Simulation summary

When [Bi(NH₃)₂(H₂O)₆]3+ in water (dodecahedral geometry, singlet state) is calculated with B3LYP-D4/C-PCM with no outer waters, the bond length from Bi to ammonia is 2.440 Å, the shortest bond length from Bi to water is 2.525 Å and the longest bond length from Bi to water is 2.659 Å.